Compound & Space group & System & Method & Remark & k_L (T = 200 K) [W/m-K] & k_L (T = 400 K) [W/m-K] & k_L (T = 600 K) [W/m-K] \\
\hline
GaAs & - & Sr(Ga) center, charge -1, Sr relaxed off the site, no free-carrier scattering, 1e20 defects/cm³ & PBEsol (partly with r²SCAN force constants) + T-matrix and Boltzmann transport & the same calculation in r2SCAN missed its lab check on dopants that give free carriers; the defect's scattering is probably a little low; from a small supercell, whose images affect the defect strongly; rough, as an atom is too loosely held to be harmonic & 17.8 & 10.9 & 7.98 \\
cubic BN & - & Ti(B) center, charge +1, no free-carrier scattering, 1e20 defects/cm³ & r²SCAN + T-matrix and Boltzmann transport & this method missed its lab check on dopants that give free carriers; the defect's scattering is probably a little low & 480 & 288 & 246 \\
4H-SiC & - & Ga(C) center, 4H polytype, hexagonal (h) C site, charge -1, no free-carrier scattering, 1e20 defects/cm³, averaged over directions & PBEsol (partly with r²SCAN force constants) + T-matrix and Boltzmann transport & the same calculation in r2SCAN missed its lab check on dopants that give free carriers; the defect's scattering is probably a little low & 260 & 119 & 82.3 \\
α-Al2O3 & R-3c & Mo(Al) center, neutral, 3 unpaired electrons, 1e20 defects/cm³, averaged over directions & HSE06 (partly with r²SCAN force constants) + T-matrix and Boltzmann transport & the same calculation in r2SCAN missed its lab check; leaves out scattering by the defect's spin or reorientation & 48.9 & 21.6 & 14.6 \\
ZnInGaO4 & R3m & As on Zn's site, ordered model, charge +1, no free-carrier scattering, 1e20 defects/cm³, averaged over directions & HSE06 (partly with r²SCAN force constants) + T-matrix and Boltzmann transport & the same calculation in r2SCAN missed its lab check on dopants that give free carriers; the defect's scattering is probably a little low; the real, disordered material conducts heat much less well & 25.1 & 12.7 & 8.69 \\
InN & - & As(In) center, charge +2, no free-carrier scattering, 1e20 defects/cm³, averaged over directions & PBEsol (partly with r²SCAN force constants) + T-matrix and Boltzmann transport & the same calculation in r2SCAN missed its lab check on dopants that give free carriers; the defect's scattering is probably a little low; the host's gap nearly or wholly closes in this functional & 91.5 & 46.5 & 31.6 \\
rutile SnO2 & P4_2/mnm & N(O) center, neutral, 1 unpaired electron, 1e20 defects/cm³, averaged over directions & HSE06 (partly with r²SCAN force constants) + T-matrix and Boltzmann transport & the same calculation in r2SCAN missed its lab check; leaves out scattering by the defect's spin or reorientation & 77.6 & 32.8 & 20.7 \\
bixbyite In2O3 & Ia-3 & Li on In's site, C2-symmetric In site, charge -2, no free-carrier scattering, 1e20 defects/cm³ & PBEsol (partly with r²SCAN force constants) + T-matrix and Boltzmann transport & the same calculation in r2SCAN missed its lab check on dopants that give free carriers; the defect's scattering is probably a little low; the change in the bonds probably reaches beyond the atoms calculated; rough, as an atom is too loosely held to be harmonic & 16.6 & 8.11 & 5.60 \\
ZnO & - & S(O) center, neutral, 1e20 defects/cm³, averaged over directions & r²SCAN + T-matrix and Boltzmann transport & this method missed its lab check & 61.9 & 28.5 & 17.9 \\
wurtzite BeO & P6_3mc & C(Be) center, charge +2, no free-carrier scattering, 1e20 defects/cm³, averaged over directions & PBEsol (partly with r²SCAN force constants) + T-matrix and Boltzmann transport & the same calculation in r2SCAN missed its lab check on dopants that give free carriers; the defect's scattering is probably a little low & 347 & 142 & 97.3 \\
Si & - & Cu(i) center, charge +1, no free-carrier scattering, 1e20 defects/cm³ & PBEsol (partly with r²SCAN force constants) + T-matrix and Boltzmann transport & the same calculation in r2SCAN missed its lab check on dopants that give free carriers & 94.3 & 51.6 & 36.0 \\
wurtzite GaN & P63mc & Si on Ga's site, charge +1, no free-carrier scattering, 1e20 defects/cm³, averaged over directions & r²SCAN + T-matrix and Boltzmann transport & this method missed its lab check on dopants that give free carriers; the defect's scattering is probably a little low & 260 & 119 & 79.6 \\